Computed values

The reaction [C2H5O]* + Hf(NEtMe)4 → NEtMe* + [C2H5O]Hf(NEtMe)3 (Hf(NEtMe)4 = tetrakis(ethylmethylamido)hafnium) at a full inhibitor layer of ethanol (bound by EtOH → C2H5O* + ½ H2; 5.7 per nm²) on clean Ru(0001) (A = 1.57 nm², P = 10 Pa) was studied in transition-state theory on rev-vdW-DF2//r2SCAN+rVV10 (remark: not checked against measurements; an unconfirmed saddle; with estimated vibrations), where its log10 of the rate constant of the reaction from the adsorbed state in s⁻¹ (250 °C) equals -12.1. The reaction O-H* + AlMe2(OiPr) → O-AlMe(OiPr)* + CH4 (AlMe2(OiPr) = isopropoxodimethylaluminium) at a full inhibitor layer of bis(dimethylamino)dimethylsilane (bound by SiMe2(NMe2)2 + H* → SiC4H12N* + C2H7N; 2.1 per nm²), less one molecule per cell, on amorphous SiO₂ surface with an OH density of 4.1 nm⁻² (A = 1.45 nm², P = 10 Pa) was studied in transition-state theory on HSE06-D3(BJ)//r2SCAN+rVV10 (remark: not checked against measurements; one patch of a glass that a learned potential made; the reference layer relaxed to a lower form; the slab has a lower form; with estimated vibrations), where its log10 of the rate constant of the reaction from the adsorbed state in s⁻¹ (250 °C) equals 0.7. Within transition-state theory on HSE06-D3(BJ)//r2SCAN+rVV10, the reaction HfCl4 → HfCl3* + Cl* at a full inhibitor layer of iodoethane (bound by EtI → C2H5* + I*; 1.7 per nm²), less one molecule per cell, on amorphous HfO₂ surface with an OH density of 6.7 nm⁻² (A = 1.19 nm², P = 10 Pa) (remark: not checked against measurements; one patch of a glass that a learned potential made; with estimated vibrations) is found to have a log10 of the rate constant of the reaction from the adsorbed state in s⁻¹ (250 °C) of -1.1. The reaction O-[C3H7Cl2Si]* + MoCl5 → O-MoCl4* + [C3H7Cl2Si]Cl at a full inhibitor layer of trichloro(propyl)silane (bound by Si(nPr)Cl3 + H* → SiC3H7Cl2* + HCl; 2.7 per nm²) on amorphous Al₂O₃ surface with an OH density of 7.2 nm⁻² (A = 1.11 nm², P = 10 Pa) was studied in transition-state theory on rev-vdW-DF2//r2SCAN+rVV10 (remark: not checked against measurements; one patch of a glass that a learned potential made; the slab has a lower form; with estimated vibrations), where its log10 of the rate constant of the reaction from the adsorbed state in s⁻¹ (400 °C) equals -1.3. The reaction Ta(NMe2)5 → Ta(NMe2)4* + NMe2* (Ta(NMe2)5 = pentakis(dimethylamido)tantalum) on clean Cu(111) (A = 0.88 nm², P = 10 Pa) was studied in transition-state theory on rev-vdW-DF2//r2SCAN+rVV10 (remark: this method missed its lab check on sticking probabilities; crowded by its periodic images; with estimated vibrations), where its log10 of the rate constant of the reaction from the adsorbed state in s⁻¹ (250 °C) equals -0.4. The reaction O-H* + Hf(NMe2)4 → O-Hf(NMe2)3* + HNMe2 (Hf(NMe2)4 = tetrakis(dimethylamido)hafnium) at a full inhibitor layer of butylphosphonic acid (bound by BuPO3H2 + OH* → PC4H10O3* + H2O; 5.6 per nm²), less one molecule per cell, on OH-covered Cu₂O(100) (5.6 bridging OH per nm²), a model for native Cu oxide (A = 1.43 nm², P = 10 Pa) was studied in transition-state theory on HSE06-D3(BJ)//r2SCAN+rVV10 (remark: not checked against measurements; a surface atom is drawn up, over an unknown barrier; from a constrained structure, not a true saddle; the reference layer relaxed to a lower form; with estimated vibrations), where its log10 of the rate constant of the reaction from the adsorbed state in s⁻¹ (250 °C) equals -62.3. Within transition-state theory on rev-vdW-DF2//r2SCAN+rVV10, the reaction CoCp2 → C10H9Co* + H* (by C-H scission; CoCp2 = bis(cyclopentadienyl)cobalt) on clean Co(0001) (A = 0.84 nm², P = 10 Pa) (remark: this method missed its lab check on sticking probabilities; crowded by its periodic images; the adsorbed molecule has a nearly broken bond; with estimated vibrations) is found to have a log10 of the rate constant of the reaction from the adsorbed state in s⁻¹ (250 °C) of 9.1. The reaction NH2* + iPrOH → OiPr* + NH3 (iPrOH = isopropanol) on amorphous Si₃N₄ surface with 4.3 NH₂ nm⁻² and 4.3 NH nm⁻² (A = 1.16 nm², P = 10 Pa) was studied in transition-state theory on HSE06-D3(BJ)//r2SCAN+rVV10 (remark: r2SCAN+rVV10 missed its lab check on sticking probabilities; its edge-sharing tetrahedra may be unusually reactive; one patch of a glass that a learned potential made; the slab has a lower form; with estimated vibrations), where its log10 of the rate constant of the reaction from the adsorbed state in s⁻¹ (250 °C) equals -3.2. The reaction MoCl5 → MoCl5* (between the inhibitors) at a full inhibitor layer of 1-hexyne (bound by BuCCH → C6H9* + ½ H2; 5.9 per nm²), less one molecule per cell, on clean Mo(110) (A = 1.54 nm², P = 10 Pa) was studied in transition-state theory on rev-vdW-DF2//r2SCAN+rVV10 (remark: not checked against measurements; from a constrained structure, not a true saddle; the adsorbed precursor is ionized, so this holds only at about one per cell; the top may be a constrained point on the way into the layer; with estimated vibrations), where its log10 of the rate constant of the reaction from the adsorbed state in s⁻¹ (400 °C) equals 5.7. Within transition-state theory on rev-vdW-DF2//r2SCAN+rVV10, the reaction [C7H5O]* + Hf(NMe2)4 → NMe2* + [C7H5O]Hf(NMe2)3* (Hf(NMe2)4 = tetrakis(dimethylamido)hafnium) at a full inhibitor layer of benzaldehyde (bound by benzaldehyde → C7H5O* + ½ H2; 2.0 per nm²) on clean W(110) (A = 1.48 nm², P = 10 Pa) (remark: not checked against measurements; an unconfirmed saddle; with estimated vibrations) is found to have a log10 of the rate constant of the reaction from the adsorbed state in s⁻¹ (250 °C) of 3.6. The reaction Si-H* + Ru(EtCp)(dmpd) → Si-Ru(dmpd)* + EtCpH (with further changes of bonds; Ru(EtCp)(dmpd) = (2,4-dimethylpentadienyl)(ethylcyclopentadienyl)ruthenium) on H-passivated Si(100)-2×1 with each dimer atom bonded to one H (A = 1.18 nm², P = 10 Pa) was studied in transition-state theory on rev-vdW-DF2//r2SCAN+rVV10 (remark: this method missed its lab check on sticking probabilities; a lower path may exist; crowded by its periodic images; the saddle covers only part of the step; with estimated vibrations), where its log10 of the rate constant of the reaction from the adsorbed state in s⁻¹ (250 °C) equals -1.5. Within transition-state theory on optB88-vdW//r2SCAN+rVV10, the reaction [C5H4N]* + RuCp2 → C5H5* + [C5H4N]Ru(C5H5)* (RuCp2 = bis(cyclopentadienyl)ruthenium) at a full inhibitor layer of pyridine (bound by pyridine → C5H4N* + ½ H2; 4.5 per nm²) on clean TiN (100) facet (A = 1.78 nm², P = 10 Pa) (remark: not checked against measurements; from a constrained structure, not a true saddle; with estimated vibrations) is found to have a log10 of the rate constant of the reaction from the adsorbed state in s⁻¹ (250 °C) of -45.7. The reaction BuSH → SBu* + H* (by S-H scission; BuSH = butanethiol) on amorphous Ta2O5 with 4.7 OH per nm² (1.27 nm² cell, gas at 10 Pa) was studied in transition-state theory on HSE06-D3(BJ)//r2SCAN+rVV10 (remark: r2SCAN+rVV10 missed its lab check on sticking probabilities; one patch of a glass that a learned potential made; the slab has a lower form; with estimated vibrations), where its log10 of the rate constant of the reaction from the adsorbed state in s⁻¹ (250 °C) equals 5.6.